First-principles data

Task: estimate the r²SCAN result for Hf5Si3 (P6_3/mcm).
Answer: density of electronic states g(E) within roughly 0.4 eV on either side of the Fermi level 0.448 states/eV per atom

Q: What does HSEsol give for Co5Ni6Cu (Cmmm) (remark: doubtful: the run may have ended in a false, metastable or unconverged electronic or spin state)?
A: The density of electronic states g(E) within roughly 0.4 eV on either side of the Fermi level is 0.348 states/eV per atom and the spin polarization ratio near the Fermi energy is -38.73 %.